Calculated properties

ScNi6Ge4 (space group No. 187), indium replacing germanium (9-fold site), substitution level 1/12 / r2SCAN+SOC (remark: doubtful: it includes the strain energy of another functional's geometry) / substitution energy: 1.43 eV
In3TiSn2O6 (space group No. 12) / hybrid DFT (HSE06) / volume: 15.2 Å³ per atom